Calculated properties

V-phase Sc₂AlSi₂; SevenNet-0 (machine-learned potential); mean atomic volume: 17.4 A^3/atom
TaAu₅ (C2/m, no. 12); PET-OMAD-S (machine-learned potential); mean atomic volume: 17.1 A^3/atom